DFT results

Task: estimate the MACE-MPA-0 (machine-learned potential) result for orthorhombic Mg5OSe4 in Immm.
Answer: volume 18.6 Å³ per atom

Q: What does optB88-vdW give for orthorhombic TaMoPt2 in Cmmm?
A: The density of states within about 0.2 eV of the Fermi level is 0.722 states/eV per atom and the mean Fermi velocity is 3.883 10⁵ m/s.